{"compound": "Mg3HgZn3S7", "space_group": "R3m, no. 160", "method": "GGA-PBEsol", "electron effective mass m* [mₑ]": 0.18}
{"compound": "CaHgPH", "space_group": "P63mc, no. 186", "method": "r²SCAN", "electron effective mass m* [mₑ]": 0.26}
{"compound": "Cd2Hg2SeTe3", "space_group": "Fmm2, no. 42", "method": "r²SCAN", "remark": "doubtful: the gap is so narrow that the bands may be inverted", "electron effective mass m* [mₑ]": 0.02}
{"compound": "MgZnS2", "space_group": "Pmc21, no. 26", "system": "-3.6% uniaxial strain parallel to [010]", "method": "MS2", "electron effective mass m* [mₑ]": 0.24}
{"compound": "GeSe2", "space_group": "P3121", "method": "WC", "electron effective mass m* [mₑ]": 0.46}
{"compound": "PbGe4SiN8", "space_group": "I-4, no. 82", "method": "SCAN", "electron effective mass m* [mₑ]": 0.19}
{"compound": "AgBi2S3Cl", "space_group": "P21/m, no. 11", "system": "+2% (001) biaxial strain", "method": "rSCAN", "electron effective mass m* [mₑ]": 0.31}
{"compound": "Rb2SrF2I2", "space_group": "I4/mmm, no. 139", "system": "same cell size and shape as Rb2CaF2I2", "method": "GGA-PBEsol", "electron effective mass m* [mₑ]": 0.32}